First-principles data

ordered KTa0.5Nb0.5O3 (space group Fm-3m) | DFT (r2SCAN) (remark: doubtful: it includes the strain energy of another functional's geometry) | formation energy -2.88 eV per atom
Nb1 Si8 V2 W1 (space group Pmmm) | DFT (PBEsol) (remark: doubtful: it includes the strain energy of another functional's geometry) | formation energy -0.51 eV per atom
Nb2 O6 Pb1 Sr1 (space group I-42m) | revPBE (remark: doubtful: it includes the strain energy of another functional's geometry) | formation energy -2.37 eV per atom
Cs3 F9 Fe1 Zn2 (space group P63/mmc) | PBE+U | formation energy -2.78 eV per atom
K1 Mn2 Na2 O4 (space group Cmcm) | PBE+U | formation energy -1.70 eV per atom
Pb3SnTi2O9 (space group P4mm) | DFT (PBEsol) | formation energy -2.10 eV per atom
ordered Sn0.5Si0.5O2 (space group P21) | revPBE (remark: doubtful: it includes the strain energy of another functional's geometry) | formation energy -1.88 eV per atom
rhombohedral MoB2 | DFT (PBE) | formation energy -0.45 eV per atom; vs experimental value: MoB2 (phase not stated): formation enthalpy = -23 kcal/mol, or -0.332 eV/atom (298 K)
Ti1 Zn2 (space group I4/mmm) | DFT-LDA (remark: doubtful: it includes the strain energy of another functional's geometry) | formation energy -0.22 eV per atom
Fe1 Ru2 Sn1 (space group Fm-3m) | DFT (r2SCAN) (remark: doubtful: it includes the strain energy of another functional's geometry) | formation energy -0.11 eV per atom
Au3 In2 Pd3 Sn1 (space group P3m1) | DFT (PBE) | formation energy -0.21 eV per atom
LiNbS3 (space group R3c) | PET-MAD-S 1.6 (machine-learned potential) | formation energy -1.13 eV per atom